| Formula | Case | Theory | Remark | C-H distance in the transition state (breaking bond) [Å] | Magnitude of the transition state's imaginary frequency (rigid slab) [cm-1] | Net Bader charge on the adsorbate in the transition state [e] | Zero-point correction to the forward barrier [eV] |
|---|---|---|---|---|---|---|---|
| reaction RuCp2* → Ru(cyclo[CCHCHCHCH])(Cp)* + H* on Ru(10-15) precovered with 8.9 NH per nm² | surface cell area 1.69 nm² | rev-vdW-DF2 | - | 1.40 | 561 | -0.24 | -0.18 |
| dissociation of adsorbed CH3CH(CH3)OH into CH3C(CH3)OH* and H* on Rh(111) bearing 1.3 hexafluoroacetylacetonate per nm² | 1.57 nm² cell, hfac: hexafluoroacetylacetonate | rev-vdW-DF2 | - | 1.72 | 820 | 0.20 | -0.20 |
| *CH3N(CH3)CH2CH2N → *CH3N(CH2)CH2CH2N + *H on the Co/Si-terminated CoSi2(110) facet | - | rev-vdW-DF2 | - | 1.63 | 852 | -1.41 | -0.20 |
| surface reaction C2H6_ads → C2H5_ads + H_ads on single-crystal Ir(100) | - | rev-vdW-DF2 | - | 1.45 | 824 | 0.07 | -0.10 |
| surface reaction CH3N(C)CHCH(O)N(CH3)CH3_ads → CH3N(C)CHCH(O)N(CH2)CH3_ads + H_ads on single-crystal Co(0001) | - | rev-vdW-DF2 | - | 1.54 | 998 | -1.29 | -0.18 |
| the reaction iPr-amd* → CH3CH(CH3)NC(CH3)NC(CH3)CH3* + H* on Al/Cu-terminated θ-CuAl2(101) | iPr-amd: N,N'-diisopropylacetamidinate | rev-vdW-DF2 | the barrier may be too low, as DFT didn't follow the whole path | 2.22 | 91 | -1.36 | -0.21 |